Calculated properties

Calculations on monoclinic AlSBr (#12) with RPA@r²SCAN yield an energy difference ΔE with respect to the P21/m phase of -6.44 meV/atom.